Formula & Case & Functional & Remark & Result \\
\hline
(101)-oriented α-cristobalite SiO2 with a single-silanol surface concentration of 4.9 × 10¹⁴ cm⁻² & Si atom (in C2H8NSi; bonded to 2 H and N, and to O of the surface) of the adsorbed product of the step O-SiH(NMe2)2* → O-SiH2(NMe2)* + MeN=CH2 (earlier: SiH(NMe2)3 binds at O-H and loses NMe2 as HNMe2), coverage = 0.61/nm2 & PBEsol ΔSCF on r²SCAN+rVV10 geometries & not checked against measurements; the product may have lower forms & core-level Si 2p3/2 binding-energy shift (relative to Si bonded to H and 3 N in gaseous SiH(NMe2)3) 1.36 eV \\
Ru(0001), with a quarter layer of O in hcp hollows (2×2) & Si atom (in Cl2Si; bonded to 2 Cl, and to O and Ru of the surface) of reacted SiHCl3 (split into Cl2Si (on O and Ru), H (on Ru) and Cl (on Ru)), coverage 0.99 per nm² & PBEsol ΔSCF on r²SCAN+rVV10 geometries & not checked against measurements; other products may be lower & core-level Si 2p3/2 binding-energy shift (relative to Si bonded to H and 3 Cl in gaseous SiHCl3, after adding the adsorbate-free surface's work function) -3.43 eV \\
surface-hydroxylated (0001) α-Al2O3 (areal density of bridging OH = 15.3 nm⁻²) & Si atom (in Cl2HSi; bonded to H and 2 Cl, and to O of the surface) of the adsorbed product of the step O-H* + SiHCl3 → O-SiHCl2* + HCl, coverage = 0.73/nm2 & PBEsol ΔSCF on r²SCAN+rVV10 geometries & not checked against measurements; the product may have lower forms & core-level Si 2p3/2 binding-energy shift (relative to Si bonded to H and 3 Cl in gaseous SiHCl3) -2.79 eV \\
amorphous HfO2 with 6.7 OH per nm² & Si atom (bonded to 2 N and 2 C) of intact adsorbed SiMe2(NMe2)2, coverage 0.84 per nm² & PBEsol ΔSCF on r²SCAN+rVV10 geometries & not checked against measurements; one small patch, and a learned potential made the glass & core-level Si 2p3/2 binding-energy shift (relative to Si bonded to 2 N and 2 C in gaseous SiMe2(NMe2)2) -0.44 eV \\